Sc₃Cu₂Al in P4/mmm / HSE06 / average DOS within approximately ±0.4 eV of the Fermi level: 0.487 states/eV per atom